Computed values

## MgGePN (I2$_1$2$_1$2$_1$, #24)
r²SCAN+D3(BJ) results
remark: doubtful: it includes the strain energy of another functional's geometry
energy of mixing from MgGeP2 and MgGeN2 in the I-42d structure: 206.4 meV/atom

## Mg$_2$Ge$_2$P$_3$N (C2, #5)
DFT (LDA) results
remark: doubtful: it includes the strain energy of another functional's geometry
energy of mixing from MgGeP2 and MgGeN2 in the I-42d structure: 65.14 meV/atom